Task: estimate the transition-state theory on optB88-vdW//r2SCAN+rVV10 result for the reaction [C4H9S]* + MoCl5 → Cl* + [C4H9S]MoCl4 at a full inhibitor layer of butanethiol (bound by BuSH + OH* → C4H9S* + H2O; 3.3 per nm²), less one molecule per cell, on amorphous HfO2 surface bearing 6.7 OH groups per nm² (1.19 nm² cell, gas at 10 Pa) (remark: not checked against measurements; from a constrained structure, not a true saddle; in the adsorbed product the ligand only bridges to the surface; one patch of a glass that a learned potential made; the products lie above the transition state; with estimated vibrations).
Answer: log10 of the net turnover frequency in s⁻¹ at 250 °C, neglecting competing reactions 4.1, log10 of the net turnover frequency in s⁻¹ at 400 °C, neglecting competing reactions 4.1 and log10 of the net turnover frequency in s⁻¹ at 550 °C, neglecting competing reactions 4.0

Task: estimate the transition-state theory on optB88-vdW//r2SCAN+rVV10 result for the reaction Ru(EtCp)(NC4H4) → Ru(EtCp)* + NC4H4* (Ru(EtCp)(NC4H4) = (ethylcyclopentadienyl)(pyrrolyl)ruthenium) on clean (001) surface of C54-type TiSi2 (1.57 nm² cell, gas at 10 Pa) (remark: r2SCAN+rVV10 missed its lab check on sticking probabilities; a higher saddle may lie on the way; the adsorbed molecule has a nearly broken bond; the product can fall back, so it assumes a further step that takes 1 s; the slab has a lower form).
Answer: log10 of the net turnover frequency in s⁻¹ at 150 °C, neglecting competing reactions -2.0, log10 of the net turnover frequency in s⁻¹ at 250 °C, neglecting competing reactions -1.6, log10 of the net turnover frequency in s⁻¹ at 350 °C, neglecting competing reactions -1.2 and log10 of the net turnover frequency in s⁻¹ at 450 °C, neglecting competing reactions -1.0

Q: What does transition-state theory on r2SCAN+rVV10 give for the reaction BuPO3H2 → O2P(OH)Bu* + H* (by O-H scission; BuPO3H2 = butylphosphonic acid) on amorphous MoO3 slab with a surface OH density of 4.1 per nm², modeling the native oxide on molybdenum (1.46 nm² cell, gas at 10 Pa) (remark: this method missed its lab check on sticking probabilities; a higher saddle may lie on the way; no saddle was found; one patch of a glass that a learned potential made; the path is probably at a poor site; the product can fall back, so it assumes a further step that takes 1 s)?
A: The log10 of the net turnover frequency in s⁻¹ at 150 °C, neglecting competing reactions is -5.3, the log10 of the net turnover frequency in s⁻¹ at 250 °C, neglecting competing reactions is -4.5, the log10 of the net turnover frequency in s⁻¹ at 350 °C, neglecting competing reactions is -5.7 and the log10 of the net turnover frequency in s⁻¹ at 450 °C, neglecting competing reactions is -7.2.

Task: estimate the transition-state theory on HSE06-D3(BJ)//r2SCAN+rVV10 result for the reaction Cl* + Si2H6 → SiH3* + SiH3Cl on dimerized (100) face of Si0.5Ge0.5 (2×1 reconstruction, every dimer atom singly Cl-terminated) (1.22 nm² cell, gas at 10 Pa) (remark: r2SCAN+rVV10 missed its lab check on sticking probabilities; a lower, reacted state exists; one random arrangement of the alloy; with estimated vibrations).
Answer: log10 of the net turnover frequency in s⁻¹ at 150 °C, neglecting competing reactions -18.0, log10 of the net turnover frequency in s⁻¹ at 250 °C, neglecting competing reactions -14.5, log10 of the net turnover frequency in s⁻¹ at 350 °C, neglecting competing reactions -12.0 and log10 of the net turnover frequency in s⁻¹ at 450 °C, neglecting competing reactions -10.3

Q: What does transition-state theory on r2SCAN+rVV10 give for the reaction Hf(NMe2)4 → C8H23HfN4* + H* (by C-H scission; Hf(NMe2)4 = tetrakis(dimethylamido)hafnium) at a full inhibitor layer of HCOOH (bound by HCOOH → CHO2* + ½ H2; 7.6 per nm²) on clean Ru(0001) (1.57 nm² cell, gas at 10 Pa) (remark: not checked against measurements; assumes that the H is carried off; the inhibitors move aside, over an unknown barrier; with estimated vibrations)?
A: The log10 of the net turnover frequency in s⁻¹ at 150 °C, neglecting competing reactions is -6.5, the log10 of the net turnover frequency in s⁻¹ at 250 °C, neglecting competing reactions is -6.6 and the log10 of the net turnover frequency in s⁻¹ at 350 °C, neglecting competing reactions is -6.6.

Q: What does transition-state theory on rev-vdW-DF2//r2SCAN+rVV10 give for the reaction [C5H7O2]* + Ru(tmm)(CO)3 → [C5H7O2]Ru(tmm)(CO)2* + CO (Ru(tmm)(CO)3 = tricarbonyl(trimethylenemethane)ruthenium) at a full inhibitor layer of acetylacetone (enol) (bound by Hacac → C5H7O2* + ½ H2; 2.7 per nm²) on clean Co(0001) (1.47 nm² cell, gas at 10 Pa) (remark: not checked against measurements; an unconfirmed saddle; the separated products may be too high; with estimated vibrations)?
A: The log10 of the net turnover frequency in s⁻¹ at 150 °C, neglecting competing reactions is -20.9, the log10 of the net turnover frequency in s⁻¹ at 250 °C, neglecting competing reactions is -17.2 and the log10 of the net turnover frequency in s⁻¹ at 350 °C, neglecting competing reactions is -14.6.

Q: What does transition-state theory on r2SCAN+rVV10 give for the reaction MoO2Cl2 → MoO2Cl* + Cl* at a full inhibitor layer of N,N-dimethylaniline (bound by PhNMe2 → C8H10N* + ½ H2; 2.0 per nm²) on clean Mo(110) (1.54 nm² cell, gas at 10 Pa) (remark: not checked against measurements; a higher saddle may lie on the way; from a constrained structure, not a true saddle; the product can fall back, so it assumes a further step that takes 1 s; with estimated vibrations)?
A: The log10 of the net turnover frequency in s⁻¹ at 250 °C, neglecting competing reactions is -10.2, the log10 of the net turnover frequency in s⁻¹ at 400 °C, neglecting competing reactions is -7.9 and the log10 of the net turnover frequency in s⁻¹ at 550 °C, neglecting competing reactions is -6.5.

Q: What does transition-state theory on r2SCAN+rVV10 give for the reaction Mo(PhEt)2 → C16H19Mo* + H* (by C-H scission; Mo(PhEt)2 = bis(ethylbenzene)molybdenum) at a full inhibitor layer of butanethiol (bound by BuSH → C4H9* + S* + ½ H2; 2.7 per nm²) on clean W(110) (1.48 nm² cell, gas at 10 Pa) (remark: not checked against measurements; a structure isn't fully relaxed; an unconfirmed saddle; assumes that the H is carried off; the inhibitors move aside, over an unknown barrier; with estimated vibrations)?
A: The log10 of the net turnover frequency in s⁻¹ at 150 °C, neglecting competing reactions is -6.8, the log10 of the net turnover frequency in s⁻¹ at 250 °C, neglecting competing reactions is -6.1 and the log10 of the net turnover frequency in s⁻¹ at 350 °C, neglecting competing reactions is -5.6.

Task: estimate the transition-state theory on optB88-vdW//r2SCAN+rVV10 result for the reaction Ru(dmbd)(CO)2* + H2 → RuH(CO)2(dmbd·H)* on β-Si3N4(0001) with 6.0 OH and 6.0 NH per nm², carrying the product of Ru(dmbd)(CO)3 → Ru(dmbd)(CO)2* + CO (1.50 nm² cell, gas at 10 Pa) (remark: not checked against measurements; a lower path may exist; the product can fall back, so it assumes a further step that takes 1 s; the saddle may be that of another motion; the slab has a lower form).
Answer: log10 of the net turnover frequency in s⁻¹ at 150 °C, neglecting competing reactions -6.3, log10 of the net turnover frequency in s⁻¹ at 250 °C, neglecting competing reactions -7.1, log10 of the net turnover frequency in s⁻¹ at 350 °C, neglecting competing reactions -7.6 and log10 of the net turnover frequency in s⁻¹ at 450 °C, neglecting competing reactions -8.0

Task: estimate the transition-state theory on r2SCAN+rVV10 result for the reaction SiHCl3 → SiHCl2* + Cl* on amorphous Al2O3 surface bearing 7.2 OH groups per nm² (1.11 nm² cell, gas at 10 Pa) (remark: this method missed its lab check on sticking probabilities; a product has no bond to the surface, and might desorb; includes a surface proton's move; one patch of a glass that a learned potential made; other bonds change too; the product can fall back, so it assumes a further step that takes 1 s; the slab has a lower form; with estimated vibrations).
Answer: log10 of the net turnover frequency in s⁻¹ at 150 °C, neglecting competing reactions -0.6, log10 of the net turnover frequency in s⁻¹ at 250 °C, neglecting competing reactions -3.1, log10 of the net turnover frequency in s⁻¹ at 350 °C, neglecting competing reactions -4.8 and log10 of the net turnover frequency in s⁻¹ at 450 °C, neglecting competing reactions -6.0

Task: estimate the transition-state theory on r2SCAN+rVV10 result for the reaction Ru(tmm)(CO)3 → Ru(tmm)(CO)2* + CO (Ru(tmm)(CO)3 = tricarbonyl(trimethylenemethane)ruthenium) at a full inhibitor layer of acetic acid (bound by AcOH + OH* → C2H3O2* + H2O; 3.8 per nm²) on disordered RuO2 on Ru(0001) with an OH density of 3.8 nm⁻² (ruthenium native-oxide model) (1.57 nm² cell, gas at 10 Pa) (remark: not checked against measurements; from a constrained structure, not a true saddle; one patch of a glass that a learned potential made; the true top may be higher; with estimated vibrations).
Answer: log10 of the net turnover frequency in s⁻¹ at 150 °C, neglecting competing reactions -10.2, log10 of the net turnover frequency in s⁻¹ at 250 °C, neglecting competing reactions -8.5 and log10 of the net turnover frequency in s⁻¹ at 350 °C, neglecting competing reactions -7.3

Q: What does transition-state theory on HSE06-D3(BJ)//r2SCAN+rVV10 give for the reaction OH* + PhSH → SPh* + H2O (PhSH = benzenethiol) on amorphous SiO2 surface bearing 4.1 OH groups per nm² (1.45 nm² cell, gas at 10 Pa) (remark: r2SCAN+rVV10 missed its lab check on sticking probabilities; one patch of a glass that a learned potential made; the slab has a lower form)?
A: The log10 of the net turnover frequency in s⁻¹ at 150 °C, neglecting competing reactions is -12.2, the log10 of the net turnover frequency in s⁻¹ at 250 °C, neglecting competing reactions is -10.2, the log10 of the net turnover frequency in s⁻¹ at 350 °C, neglecting competing reactions is -9.0 and the log10 of the net turnover frequency in s⁻¹ at 450 °C, neglecting competing reactions is -8.0.